MACE-MPA-0 (machine-learned potential) gives Sc₂Rh₄CdAl (space group P4/mmm) an elastic constant C44 of 87.46 GPa, a Poisson's ratio (Hill average) of 0.312, a longitudinal speed of sound in a polycrystal of 5.373 km/s, a transverse speed of sound in a polycrystal of 2.809 km/s and an elastic Debye temperature of 372.0 K.

MACE-MPA-0 (machine-learned potential) gives VRhAu (space group I4mm) a volume of 15.4 Å³ per atom.

r2SCAN+SOC predicts that ordered CaNbSn₀.₅Ge₀.₅ (space group Cmcm) (ε_[010] = +0.5%, uniaxial) has a density of states within about 0.4 eV of the Fermi level of 0.608 states/eV per atom.

HSE predicts that CdHg₂Zn₃Se₆ (space group Pmm2) has a computed smallest direct gap of 1.162 eV and a median energy of the optical transitions of 5.834 eV.

vdW-DF gives RhNi₃Cu₄ (space group I4/mmm) (at p = 20 GPa) a density of states within about 0.2 eV of the Fermi level of 1.424 states/eV per atom, a spin polarisation near the Fermi level of -24.84 % and a largest spin moment on one atom of 0.251 μB.

SevenNet-l3i5 (machine-learned potential) predicts that In₂Ga₂NAs₃ (space group P3m1) has a volume of 23.0 Å³ per atom.

r²SCAN predicts that MnGe₂ (space group I4/mmm) has a computed band gap of 0.00 eV.

GGA-PBEsol predicts that Cu₂Al₉ (space group P2₁/c) has a volume of 15.6 Å³ per atom.

PET-OMat-S (machine-learned potential) gives LuCoC₂ (space group P4/nmm) a volume of 10.9 Å³ per atom.

r²SCAN predicts that Sr₂GaO₃Br (space group P4/nmm) (at p = 9 GPa) has a mean electron mass of 0.59 electron masses.

rigid-ion Morse (force field) predicts that ZnSi₂O₅ (space group C2/c) has a volume of 10.1 Å³ per atom.

DD-r2SCANH predicts that BeMgO₂ (space group I-42d) has a computed smallest direct gap of 8.264 eV.